{"formula": "trigonal Hf2TiS4Se2", "sg": "P3m1", "xc": "r²SCAN+D3(BJ)", "volume [Å³ per atom]": 22.1}
{"formula": "tetragonal CsRbCd2Bi2", "sg": "P4mm", "case": "at the lattice parameters of CsRbMg2Bi2", "xc": "DFT (PBEsol)", "elastic constant C33 [GPa]": 22.88, "elastic constant C44 [GPa]": 5.99, "Poisson's ratio (Hill average)": 0.279, "longitudinal speed of sound in a polycrystal [km/s]": 2.169, "transverse speed of sound in a polycrystal [km/s]": 1.201, "elastic Debye temperature [K]": 120.2}
{"formula": "orthorhombic Ta3NbW2Ag2", "sg": "Pmm2", "case": "under 6 GPa pressure", "xc": "hybrid DFT (HSE06)", "density of states within about 0.2 eV of the Fermi level [states/eV per atom]": 0.681}
{"formula": "Ge2H6O2S", "sg": "Cmcm", "case": "-1.5% uniaxial strain along [010]", "xc": "HSE06+D3", "calculated smallest direct gap [eV]": 4.318, "hole mass (harmonic mean over directions) [m_e]": 1.552}